r2SCAN+D3(BJ) predicts that substitutional Ag on the Au site in LiAuC$_2$ [#187] (substitution level 1/12) has a substitution energy of 0.61 eV.

PBEsol gives P substituting for Se in CuAl2Se4 [P-42m] (1 in 16) (remark: doubtful: a reported test of magnetic order or of stability may not show what is said of it) a substitution energy of 1.21 eV.

MS0 gives substitutional Na on the In site in φ-AgIn$_2$ (substitution level 1/16) (remark: doubtful: it includes the strain energy of another functional's geometry) a substitution energy of -0.39 eV.

PET-OMat-S (machine-learned potential) predicts that substitutional Pd on the Sn site in Ti$_2$Sn [#194] (substitution level 1/12) has a substitution energy of 0.14 eV.

MS-B86bl gives substitutional K on the Ba site in BaMgAu$_2$Al$_2$ [#164] (substitution level 1/9) (remark: doubtful: it includes the strain energy of another functional's geometry) a substitution energy of 1.37 eV.

PBEsol gives substitutional Re on the Cu site in Ba$_2$CuO$_3$ [#71] (substitution level 1/5) a substitution energy of -0.59 eV.

rev-vdW-DF2 predicts that In substituting for Cd (site 2 of 5) in Cd5ZnS3Te3 [Cm] (1 in 15) (remark: doubtful: it includes the strain energy of another functional's geometry) has a substitution energy of 0.71 eV.

HSE06 gives Se substituting for O (next to 2 Ta) in Sr2TaNb4O9 [P4/mmm] (1 in 18) (remark: doubtful: it includes the strain energy of another functional's geometry) a substitution energy of 4.11 eV.

r2SCAN+SOC gives substitutional vanadium on the Ta site in Ta$_2$MoMn [#123] (substitution level 1/16) a substitution energy of 0.38 eV.

PBEsol gives substitutional Cd on the Mg site (next to 7 Ag, 4 Mg and 3 Pd) in Mg$_4$Pd$_2$Ag$_3$ [#164] (substitution level 1/16) a substitution energy of 0.32 eV.

r2SCAN+SOC predicts that Ga substituting for Si (next to 5 Ir and 4 Ta) in TaIrSi [P21/m] (1 in 12) (remark: doubtful: it includes the strain energy of another functional's geometry) has a substitution energy of 1.10 eV.

PBEsol predicts that Hf substituting for Zr in LaZrSi [P4/nmm] (1 in 8) has a substitution energy of 0.14 eV.